First-principles data

[r2SCAN meta-GGA] (0001) rhombohedral Mo2 Nb2 W1 surface (space group R-3m), 13.8 Å film: work function φ = 3.82 eV
[r2SCAN meta-GGA] (10-10) trigonal Au2 Cu1 Sn3 surface (space group P-3m1), 11.1 Å film: DOS within ~0.2 eV of EF = 0.430 states/eV per atom
[Stillinger-Weber (force field)] trigonal Hg2 Se1 Te1 (space group P3m1): atomic volume = 30.8 Å³/atom
[DFT (PBEsol)] Ni3Au2 (space group R-3m): E_form = 0.19 eV atom⁻¹
[PET-MAD-S 1.6 (machine-learned potential)] (110) orthorhombic Ge2 Hf1 Si2 Ti1 surface (space group F222), 6.6 Å film: surface energy σ = 1.60 J/m2
[DFT (PBEsol)] HfTa3O8 (space group I4/mmm): density = 11.47 g/cc, average nearest-neighbor distance = 2.146 Å, a-axis length = 4.977 Å, unit cell dimension c = 9.926 Å, Ta–neighbour distance averaged over the 4 closest atoms = 2.146 Å
[HSE06@PBE] Al2PAs (space group R3m), (11-20) surface, 6.0 Å film: theoretical smallest valence-to-conduction band gap at the same k-point = 1.014 eV
[HSE06@PBE] InGaAlAs3 (space group Imm2), (010) surface, 6.2 Å film: theoretical band gap = 0.78 eV
[PW91] CdZnS2 (space group P-4m2): theoretical largest energy gap near the Fermi level = 1.395 eV, theoretical electronic gap between occupied and empty levels = 1.395 eV
[PBE0@PBE] Ba4In2S5Te2 (space group P4/mbm): theoretical smallest valence-to-conduction band gap at the same k-point = 3.589 eV
[CHGNet 0.3.0 (machine-learned potential)] orthorhombic dicesium selenide (Cs2Se) (space group Pnma): atomic volume = 47.2 Å³/atom
[DFT (PBE)] (110) chalcopyrite CGSe surface, 12.0 Å film: E_vac − E_CBM = 4.33 eV [experimental value: CuGaSe2 (I-42d): electron affinity = 4 eV]